Relaxed structures from a DFT study of an ordered monolayer of the silanetriol C8H20O3Si (O-H* + R-Si(OH)3 → O-Si(OH)2R* + H2O, R = octyl) on hydroxylated monoclinic ZrO2(-111), with 4.5 bridging OH per nm²

They can include metastable forms, forms that only their symmetry keeps from distorting, and reference structures, such as a clean host or a free molecule. Many lattices were held, and may come from another functional. Learned potentials proposed many of the starting structures, and made any amorphous part.

A slab (16 C, 40 H, 30 O, 2 Si and 12 Zr atoms), relaxed in rev-vdW-DF2 with the first 15 atoms held:
100
Lattice="6.3199 3.705 0 -5.6504 3.705 0 0 0 42" pbc="T T F"
H 0.136 2.003 1
H 1.789 6.415 1.13
O -0.314 2.756 1.398
O -4.024 3.33 1.663
O 5.015 4.129 2.314
Zr -2.287 2.354 2.646
O -1.501 4.382 2.629
O 2.496 4.404 2.56
Zr 3.741 2.632 3.045
Zr 0.575 3.813 3.099
O 1.75 2.014 3.176
Zr 0.501 0.401 3.403
O 0.239 5.845 3.742
O -0.659 2.231 4.025
O -3.4 3.07 4.239
O 3.788 2.993 4.996
O 1.026 3.888 5.33
O 0.243 0.314 5.555
Zr -0.108 5.743 5.868
O -1.401 4.164 6.099
Zr -0.266 2.328 6.187
Zr -3.353 3.539 6.276
O -2.237 1.728 6.413
Zr 2.793 3.844 6.599
O 1.801 1.855 6.899
O 1.634 5.687 7.11
O 4.569 2.955 7.469
O -0.247 2.673 8.249
O -3.052 3.594 8.5
O 2.459 3.753 8.71
Zr 1.497 1.729 9.061
Zr 2.004 5.745 9.286
O 0.231 0.152 9.494
Zr 4.518 3.269 9.503
O 0.073 5.174 9.633
Zr -1.252 3.609 9.851
O -2.302 1.632 10.04
O -2.352 5.411 10.073
O 0.671 2.597 10.847
O 2.064 5.71 11.52
O 4.247 3.759 11.744
O -1.89 3.267 11.784
Si -2.607 1.761 11.952
H 1.663 6.495 12.016
H 3.723 3.067 12.28
H -0.5 0.371 12.389
Si 1.03 2.129 12.411
H -2.586 4.752 12.404
O 0.445 0.567 12.629
O 2.657 1.91 12.715
H 0.98 4.334 13.396
H -0.593 3.575 13.524
C 0.48 3.385 13.67
C 3.688 5.26 13.842
H -1.582 1.376 14.149
H 3.173 4.309 14.077
H -2.738 3.638 14.483
H 2.034 6.512 14.51
C -3.21 2.667 14.722
C 0.751 3.054 15.146
H 1.837 2.937 15.328
H 0.299 2.078 15.407
H 0.645 5.11 15.812
H -0.896 4.259 15.853
C 0.182 4.138 16.068
C -3.027 2.379 16.213
H -1.948 2.268 16.434
H 2.838 5.104 16.457
H -4.705 3.565 16.892
H -3.171 4.437 16.869
C -3.625 3.456 17.115
C 0.37 3.86 17.559
H -0.084 2.881 17.812
H 1.45 3.755 17.786
H -1.313 5.051 18.211
H 0.217 5.923 18.194
C -0.237 4.947 18.447
C -3.438 3.166 18.603
H -2.359 3.062 18.823
H 2.433 5.888 18.844
H 0.529 0.638 19.29
H 2.06 1.514 19.275
C -4.041 4.235 19.513
C -0.073 4.682 19.943
H -0.526 3.703 20.197
H 1.004 4.581 20.184
H -1.763 5.868 20.581
H -0.236 6.744 20.57
C -0.69 5.77 20.825
C -3.856 3.935 21.001
H -4.302 2.951 21.229
H -2.777 3.832 21.216
H 0.101 1.396 21.732
H 1.639 2.286 21.718
C 1.186 1.298 21.908
C -0.523 5.496 22.319
H -1 4.544 22.604
H 0.542 5.424 22.593
H -0.974 6.293 22.931
H 1.333 1.06 22.973

A slab (16 C, 40 H, 30 O, 2 Si and 12 Zr atoms), relaxed in rev-vdW-DF2 with the first 15 atoms held:
100
Lattice="6.3199 3.705 0 -5.6504 3.705 0 0 0 42" pbc="T T F"
H 0.136 2.003 1
H 1.789 6.415 1.13
O -0.314 2.756 1.398
O -4.024 3.33 1.663
O 5.015 4.129 2.314
Zr -2.287 2.354 2.646
O -1.501 4.382 2.629
O 2.496 4.404 2.56
Zr 3.741 2.632 3.045
Zr 0.575 3.813 3.099
O 1.75 2.014 3.176
Zr 0.501 0.401 3.403
O 0.239 5.845 3.742
O -0.659 2.231 4.025
O -3.4 3.07 4.239
O 3.789 2.989 4.996
O 1.025 3.894 5.326
O 0.237 0.307 5.554
Zr -0.099 5.737 5.856
O -1.401 4.164 6.094
Zr -0.275 2.324 6.194
Zr -3.354 3.54 6.282
O -2.242 1.724 6.41
Zr 2.771 3.852 6.589
O 1.798 1.848 6.885
O 1.638 5.697 7.124
O 4.561 2.948 7.454
O -0.241 2.686 8.236
O -3.043 3.637 8.526
O 2.415 3.714 8.674
Zr 1.499 1.746 9.052
Zr 2.039 5.726 9.322
Zr 4.538 3.281 9.417
O 0.233 0.157 9.471
O 0.075 5.159 9.642
O -2.282 1.551 9.851
Zr -1.266 3.556 9.887
O -2.354 5.452 10.182
O 0.612 2.694 10.789
O 2.025 6.082 11.574
H 2.956 1.827 11.82
O -1.791 3.234 11.861
H 1.455 6.864 11.893
Si 0.838 2.343 12.396
O 2.489 2.195 12.625
Si -2.907 2.294 12.565
O 3.92 4.413 12.582
H -0.782 0.713 12.682
O 0.219 0.81 12.657
H 3.319 3.618 12.745
H 0.845 4.536 13.497
C 0.426 3.548 13.768
H -0.656 3.708 13.863
C -3.378 2.889 14.273
H -3.183 3.978 14.264
H 1.846 6.506 14.386
H 2.121 2.978 15.025
C 1.021 3.054 15.102
H 0.671 2.022 15.302
H -1.599 2.242 15.381
C -2.697 2.26 15.499
H 3.319 4.908 15.607
H 1.034 4.958 16.14
C 0.661 3.93 16.302
H -0.439 4.019 16.38
H -2.728 4.093 16.635
C -3.062 3.044 16.763
H -4.166 3.099 16.844
H 2.327 3.295 17.529
C 1.224 3.371 17.608
H 0.866 2.33 17.739
H -1.391 2.433 18.003
C -2.493 2.493 18.069
H 3.477 5.161 18.223
H 1.233 5.22 18.736
C 0.857 4.186 18.846
H -0.244 4.275 18.915
H -2.522 4.388 19.112
H -3.996 3.441 19.301
C -2.891 3.355 19.268
H 2.501 3.49 20.073
C 1.397 3.579 20.14
H 1.023 2.54 20.239
C -2.392 2.839 20.616
H -1.289 2.756 20.598
H 3.554 5.516 20.781
H 1.408 5.402 21.305
C 1.029 4.368 21.396
H -0.07 4.459 21.46
H -2.42 4.753 21.617
C -2.819 3.734 21.78
H -3.921 3.841 21.766
H 2.67 3.649 22.643
C 1.57 3.728 22.674
H 1.173 2.707 22.802
C -2.373 3.216 23.147
H -1.277 3.118 23.197
H -2.804 2.223 23.353
H 1.299 4.31 23.569
H -2.686 3.893 23.957

A slab (16 C, 40 H, 30 O, 2 Si and 12 Zr atoms), relaxed in rev-vdW-DF2 with the first 15 atoms held:
100
Lattice="6.3199 3.705 0 -5.6504 3.705 0 0 0 42" pbc="T T F"
H 0.136 2.003 1
H 1.789 6.415 1.13
O -0.314 2.756 1.398
O -4.024 3.33 1.663
O 5.015 4.129 2.314
Zr -2.287 2.354 2.646
O -1.501 4.382 2.629
O 2.496 4.404 2.56
Zr 3.741 2.632 3.045
Zr 0.575 3.813 3.099
O 1.75 2.014 3.176
Zr 0.501 0.401 3.403
O 0.239 5.845 3.742
O -0.659 2.231 4.025
O -3.4 3.07 4.239
O 3.789 2.989 5
O 1.028 3.895 5.329
O 0.236 0.305 5.555
Zr -0.108 5.739 5.867
O -1.402 4.164 6.091
Zr -0.27 2.326 6.186
Zr -3.353 3.541 6.274
O -2.241 1.725 6.409
Zr 2.788 3.836 6.605
O 1.793 1.852 6.879
O 1.636 5.684 7.123
O 4.564 2.942 7.484
O -0.227 2.698 8.235
O -3.072 3.644 8.484
O 2.409 3.699 8.704
Zr 1.499 1.729 9.061
Zr 2.014 5.725 9.264
Zr 4.511 3.277 9.494
O -5.414 3.841 9.544
O 0.069 5.144 9.648
O -2.279 1.615 9.742
Zr -1.28 3.564 9.837
O -2.36 5.402 10.136
O 0.635 2.609 10.858
O 2.038 5.716 11.587
O -1.917 3.152 11.817
O 4.115 3.946 11.843
H 1.597 6.542 11.967
Si -2.742 1.825 12.268
H 3.587 3.199 12.306
H -0.56 0.445 12.411
Si 0.962 2.175 12.42
H -2.627 4.873 12.376
O 0.381 0.615 12.677
O 2.599 1.983 12.754
H 0.947 4.375 13.434
H -0.642 3.66 13.521
C 0.421 3.436 13.69
C 3.53 5.379 14.127
H -1.732 1.53 14.429
H 3.036 4.423 14.383
H -4.469 2.932 14.705
H -2.929 3.777 14.685
C -3.398 2.812 14.953
C 0.644 3.099 15.174
H 0.175 2.127 15.421
H 1.721 2.968 15.39
H -1.016 4.308 15.842
H 0.524 5.159 15.83
C 0.057 4.188 16.082
C -3.244 2.569 16.453
H -2.17 2.483 16.701
H 2.632 5.294 16.711
H -4.955 3.747 17.059
H -3.432 4.637 17.064
C -3.88 3.656 17.315
C 0.21 3.923 17.581
H -0.243 2.944 17.833
H 1.284 3.829 17.837
H -1.499 5.105 18.183
H 0.022 5.993 18.192
C -0.428 5.014 18.445
C -3.73 3.389 18.81
H -2.656 3.304 19.06
H 2.151 6.107 19.051
H 0.203 0.841 19.441
H 1.72 1.74 19.458
C 1.279 0.752 19.693
C -0.296 4.768 19.949
H -0.74 3.785 20.202
H 0.776 4.686 20.218
H 3.63 2.226 20.536
H 5.141 3.128 20.551
C -0.951 5.854 20.805
C -4.218 4.17 21.186
H -4.661 3.183 21.41
H -3.145 4.077 21.426
H -0.286 1.623 21.869
H 1.247 2.521 21.891
C 0.794 1.532 22.073
C -0.815 5.599 22.306
H -1.275 4.639 22.591
H 0.245 5.554 22.607
H 4.353 2.687 22.898
H 0.915 1.299 23.143

A slab (4 H, 26 O and 12 Zr atoms), relaxed in rev-vdW-DF2 with the first 15 atoms held:
42
Lattice="6.3199 3.705 0 -5.6504 3.705 0 0 0 42" pbc="T T F"
H 0.136 2.003 1
H 1.789 6.415 1.13
O -0.314 2.756 1.398
O -4.024 3.33 1.663
O 5.015 4.129 2.314
Zr -2.287 2.354 2.646
O -1.501 4.382 2.629
O 2.496 4.404 2.56
Zr 3.741 2.632 3.045
Zr 0.575 3.813 3.099
O 1.75 2.014 3.176
Zr 0.501 0.401 3.403
O 0.239 5.845 3.742
O -0.659 2.231 4.025
O -3.4 3.07 4.239
O 3.79 2.966 5.001
O 1.024 3.896 5.334
O 0.236 0.302 5.553
Zr -0.103 5.738 5.857
O -1.396 4.165 6.115
Zr -0.277 2.317 6.218
Zr -3.349 3.55 6.278
O -2.256 1.722 6.405
Zr 2.777 3.832 6.582
O 1.793 1.841 6.887
O 1.637 5.7 7.127
O 4.592 2.969 7.476
O -0.281 2.614 8.254
O -3.069 3.63 8.528
O 2.402 3.707 8.638
Zr 1.475 1.731 9.097
Zr 2.014 5.706 9.23
Zr 4.519 3.299 9.454
O -5.395 3.814 9.627
O 0.082 5.16 9.697
Zr -1.326 3.595 9.95
O 3.896 5.243 10.031
O -2.371 5.518 10.169
O 0.502 2.657 10.731
H 0.447 2.43 11.675
O -1.81 3.476 11.902
H -2.076 4.305 12.338

A slab (8 C, 22 H, 28 O, 1 Si and 12 Zr atoms), relaxed in rev-vdW-DF2 with the first 15 atoms held:
71
Lattice="6.3199 3.705 0 -5.6504 3.705 0 0 0 42" pbc="T T F"
H 0.136 2.003 1
H 1.789 6.415 1.13
O -0.314 2.756 1.398
O -4.024 3.33 1.663
O 5.015 4.129 2.314
Zr -2.287 2.354 2.646
O -1.501 4.382 2.629
O 2.496 4.404 2.56
Zr 3.741 2.632 3.045
Zr 0.575 3.813 3.099
O 1.75 2.014 3.176
Zr 0.501 0.401 3.403
O 0.239 5.845 3.742
O -0.659 2.231 4.025
O -3.4 3.07 4.239
O 3.783 2.989 4.998
O 1.025 3.878 5.325
O 0.249 0.316 5.552
Zr -0.106 5.74 5.871
O -1.402 4.169 6.115
Zr -0.263 2.322 6.174
Zr -3.358 3.532 6.283
O -2.239 1.73 6.393
Zr 2.791 3.853 6.603
O 1.799 1.851 6.934
O 1.637 5.682 7.1
O 4.581 2.987 7.465
O -0.278 2.657 8.223
O -3.049 3.579 8.523
O 2.488 3.756 8.72
Zr 1.486 1.744 9.09
Zr 1.994 5.735 9.361
O 0.25 0.16 9.542
Zr 4.532 3.259 9.494
O 0.02 5.175 9.483
Zr -1.27 3.613 9.782
O -2.217 1.633 10.092
O -2.375 5.424 10.171
O 0.539 2.774 10.731
H 1.072 3.491 11.164
O 2.009 5.181 11.368
O -2.062 3.171 11.845
O 4.526 3.761 11.761
Si 3.585 5.238 11.887
H 4.539 3.168 12.532
H -2.269 3.77 12.586
H -4.291 4.058 13.265
C 3.407 5.147 13.785
H 1.303 5.567 14.043
H 3.256 4.081 14.053
H -1.95 1.727 14.246
H 0.262 2.563 14.211
C -4.028 3.758 14.299
C 2.265 5.936 14.441
H -3.007 4.141 14.512
H -0.368 0.305 15.097
C 0.587 2.24 15.22
H -0.825 4.618 15.182
C 0.645 0.713 15.277
H 1.604 2.656 15.36
H 2.259 5.708 15.525
H -1.344 2.339 16.197
C -0.524 4.337 16.211
C -0.351 2.82 16.284
H -4.74 4.106 16.306
H 0.451 4.824 16.378
H -2.537 4.424 17.052
H -1.655 5.97 17.128
C -1.544 4.877 17.212
H 0.026 2.545 17.288
H -1.24 4.649 18.247

A slab (8 C, 22 H, 28 O, 1 Si and 12 Zr atoms), relaxed in rev-vdW-DF2 with the first 15 atoms held:
71
Lattice="6.3199 3.705 0 -5.6504 3.705 0 0 0 42" pbc="T T F"
H 0.136 2.003 1
H 1.789 6.415 1.13
O -0.314 2.756 1.398
O -4.024 3.33 1.663
O 5.015 4.129 2.314
Zr -2.287 2.354 2.646
O -1.501 4.382 2.629
O 2.496 4.404 2.56
Zr 3.741 2.632 3.045
Zr 0.575 3.813 3.099
O 1.75 2.014 3.176
Zr 0.501 0.401 3.403
O 0.239 5.845 3.742
O -0.659 2.231 4.025
O -3.4 3.07 4.239
O 3.804 3.02 4.994
O 1.035 3.9 5.322
O 0.237 0.31 5.555
Zr -0.1 5.742 5.866
O -1.409 4.167 6.029
Zr -0.267 2.336 6.187
Zr -3.35 3.554 6.271
O -2.224 1.73 6.45
Zr 2.785 3.844 6.595
O 1.794 1.861 6.876
O 1.654 5.693 7.109
O 4.529 2.877 7.487
O -0.184 2.845 8.207
O -3.001 3.691 8.495
O 2.424 3.735 8.7
Zr 1.521 1.775 9.061
O 0.231 0.163 9.203
Zr 2.055 5.753 9.268
Zr 4.555 3.329 9.468
O -2.255 1.618 9.785
Zr -1.281 3.652 9.791
O 0.137 5.188 9.796
O -2.353 5.488 10.191
O 0.463 2.405 10.804
O 2.194 6.289 11.454
H -3.189 2.86 11.796
O 5.381 4.072 11.84
H 1.459 6.85 11.795
O -1.679 3.144 11.893
Si -0.492 2.033 12.076
H 4.893 3.661 12.579
H 1.285 1.592 13.732
C 0.276 2.044 13.785
H -2.499 1.72 13.885
H 0.422 3.102 14.073
H 5.745 3.933 14.638
C -0.586 1.317 14.839
H 1.563 5.228 14.827
C -2.037 1.808 14.887
H -2.048 2.892 15.107
H 3.386 3.691 15.64
H -0.797 4.966 15.691
H -0.13 1.428 15.842
C 3.39 4.772 15.881
C 1.955 5.298 15.862
H 1.96 6.377 16.112
H 1.025 3.481 16.581
C -0.431 5.078 16.73
C 1.007 4.564 16.81
H 3.806 4.857 16.904
H -0.438 6.163 16.939
H -1.401 3.282 17.504
H -2.417 4.741 17.588
C -1.385 4.368 17.69
H 1.374 4.664 17.849
H -1.075 4.52 18.737

A slab (8 C, 22 H, 28 O, 1 Si and 12 Zr atoms), relaxed in rev-vdW-DF2 with the first 15 atoms held:
71
Lattice="6.3199 3.705 0 -5.6504 3.705 0 0 0 42" pbc="T T F"
H 0.136 2.003 1
H 1.789 6.415 1.13
O -0.314 2.756 1.398
O -4.024 3.33 1.663
O 5.015 4.129 2.314
Zr -2.287 2.354 2.646
O -1.501 4.382 2.629
O 2.496 4.404 2.56
Zr 3.741 2.632 3.045
Zr 0.575 3.813 3.099
O 1.75 2.014 3.176
Zr 0.501 0.401 3.403
O 0.239 5.845 3.742
O -0.659 2.231 4.025
O -3.4 3.07 4.239
O 3.798 3.034 4.997
O 1.038 3.89 5.318
O 0.246 0.317 5.553
Zr -0.105 5.744 5.882
O -1.411 4.171 6.033
Zr -0.255 2.334 6.15
Zr -3.356 3.543 6.272
O -2.211 1.736 6.456
Zr 2.793 3.857 6.617
O 1.802 1.868 6.907
O 1.654 5.685 7.098
O 4.525 2.901 7.496
O -0.166 2.868 8.164
O -3.009 3.665 8.47
O 2.464 3.76 8.773
Zr 1.535 1.768 9.065
O 0.229 0.219 9.224
Zr 2.076 5.786 9.358
Zr 4.546 3.317 9.517
Zr -1.248 3.607 9.68
O 0.092 5.198 9.651
O -2.166 1.671 9.898
O -2.375 5.41 10.226
O 0.331 2.56 10.827
O 2.052 6.109 11.377
H 0.775 3.162 11.462
H -0.75 0.929 11.632
O 5.311 3.684 11.76
Si 0.887 6.427 12.441
O 0.129 4.988 12.812
H -2.72 2.847 13.285
H -0.684 5.035 13.346
H 1.127 0.942 13.645
C -4.659 3.58 13.914
C -3.285 2.954 14.229
H -0.574 2.979 14.424
H 2.897 5.627 14.605
H -5.317 3.57 14.802
H -2.334 4.791 14.855
C -2.432 3.747 15.221
H 1.723 3.356 15.312
C -1.044 3.133 15.415
H -1.149 2.125 15.857
H -0.06 5.005 15.889
H 4.107 3.624 16.214
H -2.95 3.83 16.196
C 1.315 3.405 16.341
C -0.103 3.971 16.282
H 1.281 2.359 16.705
H 2.282 5.264 16.871
C 3.686 3.651 17.234
C 2.265 4.215 17.223
H -0.515 4.052 17.307
H 3.699 2.619 17.621
H 4.362 4.254 17.86
H 1.869 4.247 18.254

A slab (8 C, 22 H, 28 O, 1 Si and 12 Zr atoms), relaxed in rev-vdW-DF2 with the first 15 atoms held:
71
Lattice="6.3199 3.705 0 -5.6504 3.705 0 0 0 42" pbc="T T F"
H 0.136 2.003 1
H 1.789 6.415 1.13
O -0.314 2.756 1.398
O -4.024 3.33 1.663
O 5.015 4.129 2.314
Zr -2.287 2.354 2.646
O -1.501 4.382 2.629
O 2.496 4.404 2.56
Zr 3.741 2.632 3.045
Zr 0.575 3.813 3.099
O 1.75 2.014 3.176
Zr 0.501 0.401 3.403
O 0.239 5.845 3.742
O -0.659 2.231 4.025
O -3.4 3.07 4.239
O 3.804 3.022 4.993
O 1.034 3.9 5.321
O 0.237 0.31 5.556
Zr -0.098 5.741 5.863
O -1.41 4.168 6.028
Zr -0.269 2.336 6.187
Zr -3.35 3.552 6.272
O -2.224 1.728 6.454
Zr 2.781 3.847 6.591
O 1.797 1.861 6.874
O 1.652 5.695 7.113
O 4.528 2.877 7.483
O -0.188 2.85 8.203
O -2.993 3.676 8.496
O 2.432 3.744 8.695
Zr 1.528 1.773 9.052
O 0.226 0.171 9.197
Zr 2.066 5.76 9.28
Zr 4.558 3.325 9.451
O -2.25 1.603 9.847
Zr -1.268 3.645 9.806
O 0.148 5.201 9.811
O -2.345 5.485 10.179
O 0.481 2.453 10.759
O -4.074 2.737 11.407
H -3.143 2.938 11.795
H -4.803 3.272 11.806
O -1.602 3.205 11.947
O -0.756 0.502 12.086
Si -0.351 2.172 12.142
H 1.696 4.159 12.71
H 5.066 3.851 12.846
H 1.564 1.76 13.591
C 0.711 2.464 13.648
C 1.229 3.912 13.681
H 0.371 4.604 13.779
H -3.151 2.189 13.852
H 0.168 2.222 14.581
H 3.109 3.522 14.682
C 2.233 4.193 14.802
C 2.696 5.65 14.82
H -1.804 3.984 14.886
H 1.808 6.31 14.893
H 1.787 3.929 15.781
H -1.758 1.646 15.879
C -2.651 2.3 15.943
C -2.213 3.765 15.892
H -0.335 5.842 15.883
H -3.105 4.413 16.001
H -0.295 3.491 16.847
H -3.115 2.083 16.925
C -0.756 5.609 16.876
H 4.035 2.575 17.035
C -1.182 4.143 16.955
H 0.009 5.856 17.629
H -1.596 3.93 17.958
